Calculated properties

When the reaction Ir(EtCp)(chd)* → Ir(EtCp)* + chd* on Ir(211) precovered with 7.7 CO per nm² (1.82 nm² cell, chd: 1,3-cyclohexadiene) is calculated with RPBE//rev-vdW-DF2 (remark: the barrier may be far too high, as the path may not begin at the reactant's lowest pose; the saddle has no imaginary mode on a rigid slab), the transition-state energy referenced to the vapour-phase reactant is 3.70 eV.
When the reaction Ru(EtCp)(dmpd)* → Ru(CH3C(CH2)CHC(CH2)CH2)(EtCp)* + H* on Ru(10-15) precovered with 5.9 CO per nm² (1.69 nm² cell, dmpd: 2,4-dimethylpentadienyl) is calculated with optB88-vdW//rev-vdW-DF2 (remark: the same calculation in rev-vdW-DF2 missed its lab check on clean surfaces' barriers; any barrier to entering the layer is left out), the transition-state energy referenced to the vapour-phase reactant is -2.94 eV.
We ran rev-vdW-DF2 on HCHO* → HCO* + H* on Mo(110) precovered with 4.5 N(CH3)2/nm² (periodic surface cell of 1.12 square nanometres) (remark: this method missed its lab check on clean surfaces' barriers; the layer rearranges into a higher form than its reference, and a lower one may exist; any barrier to entering the layer is left out) and found that its transition-state energy referenced to the vapour-phase reactant is -1.38 eV.
When H2O2* → 2 OH* on PF3-precovered Rh(111) (3.0 PF3/nm²) (periodic surface cell of 1.01 square nanometres) is calculated with RPBE//rev-vdW-DF2 (remark: any barrier to entering the layer is left out), the transition-state energy referenced to the vapour-phase reactant is 0.21 eV.